Calculated properties

hexagonal Ta$_4$VN$_5$ (tantalum vanadium nitride) (P$\bar{6}$m2, No. 187) | PET-OMat-S (machine-learned potential) | formation energy: -1.17 eV per atom
tetragonal CdZnS$_2$ (cadmium zinc sulfide) (P$\bar{4}$m2, No. 115) | PBE | hole mass (harmonic mean over directions): 0.318 m_e
trigonal Al1 As1 In2 Sb2 (P3m1, No. 156) | LDA | volume: 29.9 Å³ per atom
CuPt-ordered InGaAs$_2$ | HSEsol | calculated band gap: 0.15 eV; vs measured: Ga0.5In0.5As (alloy, F-43m): band gap = 0.75 eV
ruthenium, P = 4 GPa | vdW-DF-cx | density of states within about 0.2 eV of the Fermi level: 0.759 states/eV per atom | mean Fermi velocity: 7.094 10⁵ m/s
monoclinic MnFePt intermetallic (Cm, No. 8) | PBEsol | magnetic moment: 0.00 μB per atom
rhombohedral Bi1 Pb1 Sb1 Sn1 (R3m, No. 160), P = 1.5 GPa | PBE (remark: doubtful) | mean Fermi velocity: 8.549 10⁵ m/s
monoclinic Ta$_3$Ti$_2$C$_5$ (tantalum titanium carbide) (C2/m, No. 12), [010] axis strained uniaxially by -0.75% | r2SCAN | lattice constant a: 9.882 Å | lattice constant b: 4.390 Å | lattice constant c: 6.987 Å | density: 10.82 g/cm³ | mean distance to the nearest neighbour: 2.187 Å | shortest distance from Ta to its first shell of neighbours: 2.193 Å
tetragonal Ga5 N1 Sb4 (I$\bar{4}$, No. 82) | PET-MAD-S 1.6 (machine-learned potential) | elastic constant C44: 45.10 GPa
orthorhombic Fe$_3$Pt$_2$Ni$_7$ intermetallic (Pmmm, No. 47) | rSCAN (remark: doubtful: it includes the strain energy of another functional's geometry) | formation energy: -0.18 eV per atom
orthorhombic SrCaTa$_2$O$_6$ (strontium calcium tantalum oxide) (Imm2, No. 44), (001) biaxial strain, ε = -3.6% | r2SCAN | density of states within about 0.2 eV of the Fermi level: 0.277 states/eV per atom | energy relative to the unstrained cell: 32.02 meV/atom | mean in-plane stress, positive in tension: -11.39 GPa
Ta$_3$AlC$_2$ MAX phase | r2SCAN | density: 12.41 g/cm³ | mean distance to the nearest neighbour: 2.303 Å | lattice constant a: 3.090 Å | lattice constant c: 19.21 Å | mean distance from the Ta site to its first shell of neighbours: 2.202 Å; vs measured: density = 12.2 g/cm³ (theoretical density from lattice parameters), a = 3.09, c = 19.16 Å
tetragonal Ba$_2$TiSnO$_6$ (barium titanium tin oxide) (P4/mmm, No. 123), (001) biaxial strain, ε = +2% | PBEsol | volume: 13.7 Å³ per atom
Y3Si6N11 (P4bm), +0.5% biaxial strain in the (001) plane | MACE-MPA-0 (machine-learned potential) | volume: 12.2 Å³ per atom
tetragonal Au$_2$In$_2$SnSb (gold indium tin antimonide) (P$\bar{4}$m2, No. 115) | MACE-MPA-0 (machine-learned potential) | bulk modulus: 60 GPa
cubic silver (Im$\bar{3}$m, No. 229) | PBE | density of states within about 0.2 eV of the Fermi level: 0.290 states/eV per atom | mean Fermi velocity: 13.62 10⁵ m/s | elastic constant C11: 81.96 GPa | elastic constant C12: 90.30 GPa | elastic constant C44: 52.80 GPa
cubic Zn$_2$PbO$_4$ (zinc lead oxide) (Fd$\bar{3}$m, No. 227) | SevenNet-0+D3(BJ) (machine-learned potential) | lowest optical phonon at the zone centre (negative if imaginary): 89.79 cm⁻¹
tetragonal CsLiCdF$_4$ (cesium lithium cadmium fluoride) (P4/mmm, No. 123) | PBE | volume: 20.9 Å³ per atom
rhombohedral Ge3 N8 Si3 (R3, No. 146) | PBE (remark: doubtful: it includes the strain energy of another functional's geometry) | formation energy: -0.43 eV per atom
cubic gadolinium bismuthide (Fm$\bar{3}$m, No. 225), (111) biaxial strain, ε = +1.6% | PBEsol | largest spin moment on one atom: 6.778 μB | energy relative to the unstrained cell: 3.590 meV/atom | mean in-plane stress, positive in tension: 1.198 GPa
trigonal Bi1 Ge1 Sb3 Te7 (P3m1, No. 156), (0001) biaxial strain, ε = -2.4% | LDA | calculated smallest direct gap: 0.315 eV
HfZrTi2Si4 (Pm) | PBEsol | shortest distance from Hf to its first shell of neighbours: 2.644 Å | longest distance from Hf to its first shell of neighbours: 2.812 Å
tetragonal Ga1 Ge1 Sc1 Se4 (I$\bar{4}$m2, No. 119) | PET-OMat-S (machine-learned potential) | volume: 23.3 Å³ per atom
Ta2Nb3P5 (R-3m) | PET-OMAD-S (machine-learned potential) (remark: without LO-TO splitting) | highest zone-center phonon: 414 cm⁻¹